DFT results

At the r2SCAN meta-GGA level, Sc4Au2ZnGa (space group R-3m) shows a d_NN(Sc–Au) of 2.83 Å, a d_NN(Sc–Ga) of 2.91 Å and a d_NN(Sc–Zn) of 2.92 Å.
At the r2SCAN meta-GGA level, Na3Cd2AuO6 (space group C2/m) shows a ⟨V_Bader⟩(Na) of 8.1 Å^3, a ⟨V_Bader⟩(Cd) of 14.7 Å^3, a ⟨V_Bader⟩(Au) of 12.3 Å^3 and a ⟨V_Bader⟩(O) of 14.0 Å^3.
According to r2SCAN meta-GGA, Mg8Pt2Ag (space group Imm2) has a CIELAB lightness L* of 89, a color coordinate a* of -3, a CIE 1976 b* coordinate of 1 and a CIELAB chroma of 3.
According to r2SCAN meta-GGA, ScMn4B4 (space group P42/n) has a minimum B–B interatomic distance of 1.71 Å, a d_NN(Mn–B) of 2.02 Å and a d_NN(Sc–B) of 2.60 Å.